DFT-r2SCAN predicts that TmCu4Al8 [I4/mmm, No. 139] has a formation energy per atom of -0.33 eV atom⁻¹.
r²SCAN+rVV10 gives NiPTe3 [C2/m] a formation energy per atom of -0.04 eV atom⁻¹.
DFT-HSE06 predicts that LuCuO3 [Pnma, No. 62] has a formation energy per atom of -2.00 eV atom⁻¹.
DFT-r2SCAN predicts that filled beta-Mn-type Mo3Ni2N has a formation energy per atom of -0.27 eV atom⁻¹.
DFT-HSE06 predicts that CaY2Ge4O12 [Cmme, No. 67] has a formation energy per atom of -2.48 eV atom⁻¹.
DFT-r2SCAN predicts that Ta3Tc [P4/mmm, No. 123] has a formation energy per atom of -0.32 eV atom⁻¹.
MS2 gives Mg2NbN3 [C2/c] a formation energy per atom of -1.09 eV atom⁻¹.
r²SCAN+rVV10 gives TaTe3 [Cmcm, No. 63] a formation energy per atom of -0.33 eV atom⁻¹.
r²SCAN+rVV10 predicts that Mn5Co3 [Cmmm, No. 65] has a formation energy per atom of -0.17 eV atom⁻¹.
DFT-r2SCAN gives CsBaAsS4 [Pnma, No. 62] a formation energy per atom of -1.26 eV atom⁻¹.
Experiment gives Cs2ZrCl6 (Fm-3m) a formation enthalpy of -1992 kJ/mol, or -2.294 eV/atom (298 K). r²SCAN+rVV10 predicts that Cs2ZrCl6 [Fm-3m, No. 225] has a formation energy per atom of -2.40 eV atom⁻¹.
DFT-r2SCAN gives SmBi3O6 [Ia-3, No. 206] a formation energy per atom of -1.82 eV atom⁻¹.
DFT-r2SCAN gives Pr2Ni7 [R-3m] a formation energy per atom of -0.23 eV atom⁻¹.
r²SCAN+rVV10 predicts that Cs2AgNbS4 [Fddd, No. 70] has a formation energy per atom of -1.23 eV atom⁻¹.
DFT-r2SCAN gives NbV15Si8O56 [R3] a formation energy per atom of -2.59 eV atom⁻¹.
DFT-r2SCAN predicts that Pm16MoSe7O48 [P-1, No. 2] has a formation energy per atom of -2.57 eV atom⁻¹.
r²SCAN+rVV10 gives LiSr2Cu2O2Se2 [I4/mmm, No. 139] a formation energy per atom of -1.64 eV atom⁻¹.
DFT-r2SCAN predicts that monoclinic GaAlO3 has a formation energy per atom of -2.70 eV atom⁻¹.
DFT-r2SCAN gives LuPdIn [P-62m, No. 189] a formation energy per atom of -0.86 eV atom⁻¹.
As measured, Ba3(AsO4)2 (R-3m) has a formation enthalpy of -2.728 eV/atom (298.15 K). DFT-r2SCAN gives Ba3(AsO4)2 [R-3m, No. 166] a formation energy per atom of -2.52 eV atom⁻¹.
r²SCAN+U predicts that ordered Ba1.75Ca0.25Ti5O9 [P1, No. 1] has a formation energy per atom of -3.08 eV atom⁻¹.
DFT-r2SCAN predicts that ScRuAl [I4mm] has a formation energy per atom of -0.69 eV atom⁻¹.
r²SCAN+rVV10 predicts that BaCaBi [I4/mmm] has a formation energy per atom of -1.05 eV atom⁻¹.
DFT-r2SCAN predicts that ScWN3 [Cc, No. 9] (no spin) has a formation energy per atom of -1.11 eV atom⁻¹.
DFT-r2SCAN gives MnCo5Al6 [P4/mmm] a formation energy per atom of -0.49 eV atom⁻¹.
r²SCAN+rVV10 gives Ba3CaZn2 [P4mm] a formation energy per atom of -0.13 eV atom⁻¹.
DFT-r2SCAN predicts that NdPdSb [P63/mmc, No. 194] has a formation energy per atom of -1.19 eV atom⁻¹.
DFT-r2SCAN predicts that Ag2MgSnSe4 [I-42m, No. 121] has a formation energy per atom of -0.58 eV atom⁻¹.
DFT-HSE06 gives SnTe7S8O32 [P1] a formation energy per atom of -1.00 eV atom⁻¹.
DFT-r2SCAN gives NaLaMgWO6 [C2/m, No. 12] a formation energy per atom of -2.92 eV atom⁻¹.
r²SCAN+rVV10 predicts that Ag2GaBS4 [I-4] has a formation energy per atom of -0.48 eV atom⁻¹.
HSE06+D3 gives Bi2SiS4 [R-3m] a formation energy per atom of -0.23 eV atom⁻¹.